First-principles data

DFT-PBEsol predicts that gallium niobate (space group No. 14) has an enthalpy of formation of -2.25 eV per atom.

r2SCAN+D4 gives Cs2IBr (space group P4/mmm) an enthalpy of formation of -2.05 eV per atom.

DFT (r2SCAN) predicts that SnSi$_4$Ge$_5$ (space group No. 44) has an enthalpy of formation of 0.04 eV per atom.

DFT-PBE predicts that SnTiZn (space group No. 194) has an enthalpy of formation of -0.10 eV per atom.